First-principles data

Compound & Space group & Method & Strain at the best match to Ni(111) that keeps its symmetry [%] & Smallest cell that fits Ni(111) within 2% [Å²] & Strain at the best simple match to Ni(111) that keeps its symmetry [%] & Strain at the best simple match to Ni(111) [%] \\
\hline
FeCrO3 & R-3 & r²SCAN+U & 2.2 & 68 & 2.2 & 2.2 \\